TASK predicts that N_O point defect close to the interface of amorphous Al2O3 on amorphous InGa3Zn2O8 (interface 1, depth 1.8 Å into a-Al2O3, CN(Al) = 2, CN(Ga) = 1) (remark: one site in one model; the same calculation in HSE06 missed its lab check) has a (0/-1) charge transition level above the VBM of amorphous InGa3Zn2O8 of 1.56 eV.